Relaxed structures from a DFT study of SiH3N(CH3)2 adsorbed on Si-terminated C54-TiSi2(111) precovered with 5.9 I per nm²

They can include metastable forms and reference structures, such as a clean host or a free molecule. Learned potentials proposed many of the starting structures, and made any amorphous part.

A slab (C2H9I8NSi49Ti24), relaxed in rev-vdW-DF2 with the first 30 atoms held:
93
Lattice="11.8869 0 0 -3.2621 11.4608 0 0 0 27.5" pbc="T T F"
Si 0.07 2.651 6
Si 6.014 2.651 6
Si 2.945 6.471 6
Si 8.889 6.471 6
Si -0.123 10.292 6
Si 5.82 10.292 6
Si 3.042 1.896 6.934
Si 8.986 1.896 6.934
Si -0.026 5.716 6.934
Si 5.917 5.716 6.934
Si 2.849 9.536 6.934
Si 8.792 9.536 6.934
Ti 5.072 0.384 7.256
Ti 11.016 0.384 7.256
Ti 2.004 4.204 7.256
Ti 7.947 4.204 7.256
Ti -1.065 8.024 7.256
Ti 4.879 8.024 7.256
Ti -0.968 3.448 8.19
Ti 4.975 3.448 8.19
Ti 1.907 7.269 8.19
Ti 7.85 7.269 8.19
Ti -1.162 11.089 8.19
Ti 4.782 11.089 8.19
Si 1.062 1.936 8.512
Si 7.005 1.936 8.512
Si 3.937 5.757 8.512
Si 9.88 5.757 8.512
Si 0.868 9.577 8.512
Si 6.812 9.577 8.512
Si 3.966 1.209 9.435
Si 9.89 1.198 9.425
Si -2.156 8.853 9.434
Si 3.774 8.871 9.431
Si 0.919 5.03 9.451
Si 6.84 5.03 9.46
Si 2.916 3.468 9.743
Si 8.864 3.453 9.729
Si -0.146 7.273 9.717
Si 5.76 7.3 9.714
Si 2.729 11.114 9.737
Si 8.629 11.104 9.724
Si -0.053 2.694 10.512
Si 5.876 2.713 10.517
Si 8.816 6.53 10.501
Si -0.226 10.354 10.509
Si 2.853 6.505 10.582
Si 5.744 10.309 10.661
Ti 1.993 1.174 11.116
Ti 7.914 1.159 11.116
Ti -1.087 4.964 11.091
Ti 4.856 4.988 11.142
Ti 1.79 8.785 11.114
Ti 7.801 8.787 11.087
Ti 10.893 0.327 12.01
Ti 4.956 0.438 11.978
Ti 7.898 4.221 11.981
Ti 1.919 4.258 11.99
Ti -1.144 8.034 11.967
Ti 4.801 8.066 11.973
Si 0.817 6.507 12.144
Si 9.858 2.68 12.204
Si 3.895 2.752 12.218
Si 6.787 6.509 12.171
Si 3.648 10.318 12.154
Si -2.231 10.324 12.273
Si 0.269 2.447 12.866
Si 6.221 2.507 12.875
Si 9.147 6.266 12.852
Si 0.121 10.061 12.858
Si 2.998 6.637 13.136
Si 5.626 10.779 13.275
I 6.218 7.723 14.516
I -3.134 11.112 14.72
I 1.349 3.67 14.871
I 7.367 3.704 14.892
I -1.433 7.273 14.873
I 1.166 11.285 14.874
I 2.572 7.116 15.644
I 5.01 11.257 15.706
H 10.658 2.339 16.779
H 10.649 0.079 18.133
Si 10.543 2.897 18.159
H 9.689 4.122 18.178
H 0.042 3.299 18.593
C 10.257 0.333 19.129
N 9.778 1.707 19.152
H 6.166 11.098 19.348
H 11.056 0.147 19.875
C 9.166 2.08 20.416
H 8.798 3.115 20.373
H 8.305 1.423 20.632
H 9.868 2 21.271

A slab (C2H9I8NSi49Ti24), relaxed in rev-vdW-DF2 with the first 30 atoms held:
93
Lattice="11.8869 0 0 -3.2621 11.4608 0 0 0 27.5" pbc="T T F"
Si 0.07 2.651 6
Si 6.014 2.651 6
Si 2.945 6.471 6
Si 8.889 6.471 6
Si -0.123 10.292 6
Si 5.82 10.292 6
Si 3.042 1.896 6.934
Si 8.986 1.896 6.934
Si -0.026 5.716 6.934
Si 5.917 5.716 6.934
Si 2.849 9.536 6.934
Si 8.792 9.536 6.934
Ti 5.072 0.384 7.256
Ti 11.016 0.384 7.256
Ti 2.004 4.204 7.256
Ti 7.947 4.204 7.256
Ti -1.065 8.024 7.256
Ti 4.879 8.024 7.256
Ti -0.968 3.448 8.19
Ti 4.975 3.448 8.19
Ti 1.907 7.269 8.19
Ti 7.85 7.269 8.19
Ti -1.162 11.089 8.19
Ti 4.782 11.089 8.19
Si 1.062 1.936 8.512
Si 7.005 1.936 8.512
Si 3.937 5.757 8.512
Si 9.88 5.757 8.512
Si 0.868 9.577 8.512
Si 6.812 9.577 8.512
Si 3.947 1.196 9.424
Si 9.91 1.212 9.432
Si 6.861 5.026 9.449
Si -2.167 8.87 9.432
Si 3.791 8.854 9.436
Si 0.9 5.029 9.464
Si 2.921 3.45 9.732
Si 8.857 3.465 9.739
Si -0.184 7.299 9.708
Si 5.798 7.27 9.716
Si 2.687 11.103 9.72
Si 8.669 11.111 9.733
Si -0.072 2.721 10.519
Si 5.881 2.685 10.51
Si 2.875 6.533 10.503
Si 5.724 10.359 10.511
Si 8.788 6.506 10.579
Si -0.201 10.308 10.664
Ti 1.971 1.163 11.112
Ti 7.94 1.176 11.114
Ti -1.097 4.998 11.139
Ti 4.861 4.962 11.092
Ti 1.858 8.789 11.086
Ti 7.735 8.784 11.113
Ti 4.951 0.333 11.998
Ti 10.896 0.434 11.978
Ti 1.947 4.224 11.98
Ti 7.869 4.256 11.989
Ti 4.804 8.029 11.968
Ti -1.142 8.059 11.964
Si 0.848 6.511 12.149
Si 6.774 6.507 12.148
Si 3.91 2.684 12.218
Si 9.85 2.753 12.216
Si -2.287 10.317 12.151
Si 3.716 10.323 12.267
Si 6.213 2.449 12.864
Si 0.289 2.469 12.866
Si 3.211 6.256 12.852
Si 6.068 10.052 12.86
Si 8.963 6.614 13.133
Si -0.313 10.803 13.276
I 0.306 7.779 14.496
I 2.836 11.115 14.703
I 7.319 3.662 14.873
I 1.297 3.76 14.871
I 4.525 7.274 14.865
I 7.14 11.267 14.872
I 8.57 7.091 15.647
I -0.889 11.381 15.694
H 4.078 3.578 16.613
H 5.449 1.654 17.326
Si 4.558 2.764 17.771
H 1.937 3.706 18.122
N 3.18 2.055 18.533
H 1.081 2.234 18.648
H 5.374 3.68 18.643
C 1.991 2.843 18.803
H 4.192 0.299 19.101
H 2.422 0.238 19.284
C 3.31 0.888 19.389
H 1.963 3.229 19.842
H 3.404 1.155 20.461

A slab (I8Si48Ti24), relaxed in rev-vdW-DF2 with the first 30 atoms held:
80
Lattice="11.8869 0 0 -3.2621 11.4608 0 0 0 27.5" pbc="T T F"
Si 0.07 2.651 6
Si 6.014 2.651 6
Si 2.945 6.471 6
Si 8.889 6.471 6
Si -0.123 10.292 6
Si 5.82 10.292 6
Si 3.042 1.896 6.934
Si 8.986 1.896 6.934
Si -0.026 5.716 6.934
Si 5.917 5.716 6.934
Si 2.849 9.536 6.934
Si 8.792 9.536 6.934
Ti 5.072 0.384 7.256
Ti 11.016 0.384 7.256
Ti 2.004 4.204 7.256
Ti 7.947 4.204 7.256
Ti -1.065 8.024 7.256
Ti 4.879 8.024 7.256
Ti -0.968 3.448 8.19
Ti 4.975 3.448 8.19
Ti 1.907 7.269 8.19
Ti 7.85 7.269 8.19
Ti -1.162 11.089 8.19
Ti 4.782 11.089 8.19
Si 1.062 1.936 8.512
Si 7.005 1.936 8.512
Si 3.937 5.757 8.512
Si 9.88 5.757 8.512
Si 0.868 9.577 8.512
Si 6.812 9.577 8.512
Si 3.963 1.215 9.445
Si 9.911 1.206 9.442
Si 0.908 5.05 9.432
Si 6.853 5.032 9.441
Si -2.162 8.857 9.436
Si 3.769 8.861 9.427
Si 8.861 3.449 9.726
Si 2.884 3.484 9.724
Si -0.148 7.283 9.722
Si 5.751 7.296 9.709
Si 2.731 11.103 9.726
Si 8.633 11.106 9.711
Si -0.059 2.68 10.502
Si 5.922 2.703 10.498
Si 8.806 6.537 10.494
Si -0.225 10.369 10.506
Si 2.872 6.492 10.64
Si 5.73 10.289 10.635
Ti 7.924 1.133 11.113
Ti 1.992 1.18 11.105
Ti -1.089 4.959 11.096
Ti 4.906 4.974 11.091
Ti 1.773 8.786 11.096
Ti 7.791 8.8 11.102
Ti 10.884 0.339 11.974
Ti 4.982 0.423 11.961
Ti 7.883 4.229 11.969
Ti 1.955 4.26 12.01
Ti 4.777 8.023 11.975
Ti -1.151 8.055 11.965
Si 0.805 6.49 12.145
Si 3.905 2.704 12.222
Si 9.796 2.662 12.203
Si 6.78 6.512 12.206
Si 3.654 10.291 12.155
Si -2.228 10.352 12.239
Si 6.262 2.466 12.847
Si 0.203 2.593 12.843
Si 9.133 6.267 12.836
Si 0.123 10.077 12.854
Si 2.831 6.927 13.244
Si 5.691 10.664 13.244
I 3.145 3.807 14.623
I 6.084 7.577 14.577
I -3.018 11.412 14.686
I 1.229 11.321 14.83
I 7.429 3.657 14.871
I -1.523 7.346 14.85
I 2.298 7.461 15.692
I 5.093 11.169 15.684
